{"formula": "Zr3Ga2Ge3Te", "sg": "Pmmn", "xc": "r²SCAN", "volume [Å³/atom]": 19}